WZrS2Te2 (space group P-6m2, hexagonal), As_Te, 1 out of 8
functional: rVV10
lattice parameter a: 3.587 Å
unit cell dimension c: 12.99 Å
average distance from the impurity site to the 3 nearest atoms: 2.561 Å
relative change in volume per atom: -1.558 %

ScIn3Ga4N8 (space group P1)
functional: PET-MAD-S 1.6 (machine-learned potential)
V/N: 13.2 Å³ per atom

PtNiSi2 (space group Pmc21), (010) surface, 5.8 Å film
functional: LDA
vacuum work function: 4.82 eV

LiPd2Sn (space group Fm-3m), (110) surface, 8.9 Å film
functional: LDA
vacuum work function: 4.50 eV

(010) C54 titanium digermanide surface (space group Fddd, orthorhombic), 6.4 Å slab
functional: GGA-PBE
vacuum work function: 4.68 eV

GaTeCl (space group Pnnm, orthorhombic)
functional: PBE0@PBE
calculated energy band gap: 3.59 eV

CoPt3Ge2Si2 (space group Pm, monoclinic)
functional: GGA-PBEsol
lattice parameter a: 5.505 Å
b: 3.550 Å
unit cell dimension c: 5.971 Å

(11-20) AuCuI2 surface (space group P3m1, trigonal), 8.9 Å slab
functional: GGA-PBE
surface energy σ: -0.10 J m-2

Ga4PN3 (space group P-43m, cubic), V_P^0, cell size N_atoms = 64
functional: LDA
calculated occupied-unoccupied gap: 0.000 eV

ScSiGeNbO8 (space group I-4m2)
functional: LDA
ΔH_f: -2.98 eV atom⁻¹

MoFe2B4 (space group Immm), (001) surface, 18.8 Å film
functional: GGA-PBEsol
vacuum work function: 4.68 eV

W3AlC2 (space group P63/mmc, hexagonal), In_Al, 25% In-doped
functional: LDA
electronic density of states near the Fermi level (within about 0.4 eV): 0.604 states/eV per atom